First-principles data

Q: What does r²SCAN on r²SCAN+rVV10 geometries give for an unsupported 2-cation-layer ZrO$_2$ (100) slab cleaved from the monoclinic P21/c phase (before adsorption) (remark: not checked against measurements)?
A: The specific surface energy (mean of both faces) is 1.60 J m⁻², the relative energy ΔE referenced to monoclinic P21/c bulk is 1386.6 meV per cation and the magnitude of the vacuum-level step across the film is 0.00 eV.